DFT results

ZnHf₂O₅ (Cmcm, no. 63) | DFT-HSE06 | calculated Eg 5.73 eV